First-principles data

Compound; Space group; Theory; Remark; Result
Fe2Al; P-3m1; PBEsol; -; "second-order elastic constant C12 120.9 GPa; second-order elastic constant C13 72.30 GPa; second-order elastic constant C33 350.5 GPa; second-order elastic constant C44 79.58 GPa; max. atomic spin moment ms 2.103 μ_B; MAE per atom (> 0 for easy axis) -0.062 meV atom⁻¹"
trigonal CoNiCu₂; P3m1; r2SCAN; -; "second-order elastic constant C12 157.3 GPa; second-order elastic constant C13 98.55 GPa; second-order elastic constant C33 327.7 GPa; second-order elastic constant C44 50.86 GPa; max. atomic spin moment ms 1.970 μ_B; polycrystalline Poisson's ratio ν (Hill average) 0.325"
Co3Zn; P4/mmm; PBEsol; -; "second-order elastic constant C12 103.0 GPa; second-order elastic constant C13 168.7 GPa; second-order elastic constant C33 239.3 GPa; second-order elastic constant C44 135.7 GPa; max. atomic spin moment ms 1.653 μ_B; polycrystalline Poisson's ratio ν (Hill average) 0.308"
MgFeIr2; Fm-3m; rVV10; -; "second-order elastic constant C12 148.4 GPa; second-order elastic constant C44 118.4 GPa; max. atomic spin moment ms 3.151 μ_B; MAE per atom (> 0 for easy axis) 0.000 meV atom⁻¹; MCA energy density (+ easy axis, − easy plane) 0.000 MJ/m³; orbital moment of the most magnetic element 0.132 μ_B"
CoPt2Cu; R-3m; PBEsol; -; "second-order elastic constant C12 166.9 GPa; second-order elastic constant C13 151.4 GPa; second-order elastic constant C33 391.2 GPa; second-order elastic constant C44 80.85 GPa; max. atomic spin moment ms 1.903 μ_B; polycrystalline Poisson's ratio ν (Hill average) 0.316"
trigonal RhCo₂Ni; P3m1; PBEsol; -; "second-order elastic constant C12 180.4 GPa; second-order elastic constant C13 141.9 GPa; second-order elastic constant C33 443.5 GPa; second-order elastic constant C44 89.99 GPa; max. atomic spin moment ms 1.758 μ_B; polycrystalline Poisson's ratio ν (Hill average) 0.302"
cubic TiMnRuAl; F4̄3m; PBEsol; -; "second-order elastic constant C12 152.4 GPa; second-order elastic constant C44 113.2 GPa; max. atomic spin moment ms 2.022 μ_B; polycrystalline Poisson's ratio ν (Hill average) 0.301; aggregate compressional wave velocity VP 6.586 km/s; vt (polycrystal) 3.514 km/s"
tetragonal TiCo₃Al₂; P4/mmm; PBEsol; -; "second-order elastic constant C12 172.7 GPa; second-order elastic constant C13 137.3 GPa; second-order elastic constant C33 286.7 GPa; second-order elastic constant C44 113.9 GPa; polycrystalline Poisson's ratio ν (Hill average) 0.299; aggregate compressional wave velocity VP 6.840 km/s"
MnCoPtGa; F-43m; PBEsol; -; "second-order elastic constant C12 182.2 GPa; second-order elastic constant C44 113.5 GPa; max. atomic spin moment ms 3.392 μ_B; polycrystalline Poisson's ratio ν (Hill average) 0.345; aggregate compressional wave velocity VP 4.981 km/s; vt (polycrystal) 2.422 km/s"
RuRhCo; I4mm; PBEsol; -; "second-order elastic constant C12 91.17 GPa; second-order elastic constant C13 216.5 GPa; second-order elastic constant C33 439.2 GPa; second-order elastic constant C44 217.2 GPa; max. atomic spin moment ms 0.851 μ_B; polycrystalline Poisson's ratio ν (Hill average) 0.249"
rhombohedral RuCoNi₂; R3̄m; PBEsol; -; "second-order elastic constant C12 197.4 GPa; second-order elastic constant C13 134.9 GPa; second-order elastic constant C33 452.2 GPa; second-order elastic constant C44 114.7 GPa; max. atomic spin moment ms 1.712 μ_B; polycrystalline Poisson's ratio ν (Hill average) 0.294"
CoPtNi2; I-4m2; PBEsol; -; "second-order elastic constant C12 197.1 GPa; second-order elastic constant C13 194.4 GPa; second-order elastic constant C33 345.8 GPa; second-order elastic constant C44 143.6 GPa; max. atomic spin moment ms 1.798 μ_B; polycrystalline Poisson's ratio ν (Hill average) 0.302"
cubic Sc₂CoGa; Fm3̄m; PBEsol; not the ground state; "second-order elastic constant C12 82.40 GPa; second-order elastic constant C44 52.29 GPa; polycrystalline Poisson's ratio ν (Hill average) 0.316; aggregate compressional wave velocity VP 5.447 km/s; vt (polycrystal) 2.826 km/s; Debye temperature from elastic constants 370.9 K"
tetragonal CrIr₂Rh; I4̄m2; PBEsol; -; "second-order elastic constant C12 239.8 GPa; second-order elastic constant C13 211.7 GPa; second-order elastic constant C33 549.9 GPa; second-order elastic constant C44 253.0 GPa; max. atomic spin moment ms 1.308 μ_B; polycrystalline Poisson's ratio ν (Hill average) 0.236"
TaFePt2; I4/mmm; PBEsol; -; "second-order elastic constant C12 231.1 GPa; second-order elastic constant C13 191.8 GPa; second-order elastic constant C33 445.2 GPa; second-order elastic constant C44 156.2 GPa; max. atomic spin moment ms 2.300 μ_B; polycrystalline Poisson's ratio ν (Hill average) 0.287"
MnRhTe; F-43m; PBEsol; -; "second-order elastic constant C12 113.8 GPa; second-order elastic constant C44 33.61 GPa; max. atomic spin moment ms 3.793 μ_B; polycrystalline Poisson's ratio ν (Hill average) 0.398; aggregate compressional wave velocity VP 4.403 km/s; vt (polycrystal) 1.810 km/s"